[r²SCAN+rVV10] Ba6Sb3O (Cmc21), (111) surface: surface energy σ = 0.44 J/m^2
[DFT-r2SCAN] Y3Mg5 (Cmmm), (100) surface: surface energy σ = 0.99 J/m^2
[DFT-r2SCAN] Gd3SbO7 (No. 63), (011) face: surface energy σ = 1.04 J/m^2
[r²SCAN+rVV10] CdSiN2 (No. 33), (110) face (remark: may be polar): surface energy σ = 2.16 J/m^2
[DFT-r2SCAN] Th2Cu7Al3 (No. 10), (10-1) face: surface energy σ = 1.57 J/m^2
[r²SCAN+rVV10] Hf4N (No. 64), (001) face: surface energy σ = 2.54 J/m^2
[DFT-PBEsol] YMg2In3 (No. 47), (013) face: surface energy σ = 0.75 J/m^2
[DFT-r2SCAN] MgNb3N4 (No. 65), (201) face: surface energy σ = 1.32 J/m^2
[r²SCAN+rVV10] Hg8Bi (No. 2), (011) face (remark: perhaps lowered by a distortion): surface energy σ = 0.51 J/m^2
[DFT-PBEsol] Fe4CoGe (No. 123), (110) face: surface energy σ = 2.12 J/m^2
[DFT-r2SCAN] Zr4Zn2O (Fd-3m), (331) surface: surface energy σ = 1.91 J/m^2
[DFT-PBEsol] TiRhAs (Pnma), (112) surface: surface energy σ = 1.80 J/m^2
[DFT-r2SCAN] YPdIn (No. 189), (10-11) face: surface energy σ = 1.26 J/m^2
[DFT-r2SCAN] PtSnO4 (No. 109), (310) face (remark: may be polar): surface energy σ = 1.78 J/m^2
[DFT-r2SCAN] Ag2GaAlSe2S2 (No. 5), (110) face: surface energy σ = 0.42 J/m^2
[DFT-r2SCAN] G-La2Si2O7, (100) face (remark: perhaps lowered by a distortion): surface energy σ = 0.82 J/m^2